First-principles data

DFT-r2SCAN predicts that an O atom (bonded to 1 In, 1 Ga and 1 Zn; 2.77 Å from the defect) at an O vacancy holding one H (charge +1; as H on metal; the missing O was bonded to 2 In and 1 Zn; nearest metals Zn at 1.8 Å, In at 2.1 Å, In at 2.1 Å, Ga at 3.3 Å and Zn at 3.5 Å) in a-InGaZnO₄ (cooling rate 3 K/ps) (remark: such values missed their lab check; a learned potential made the glass) has a ¹⁷O quadrupolar coupling constant C_Q of 4.45 MHz and an EFG tensor asymmetry of 0.72.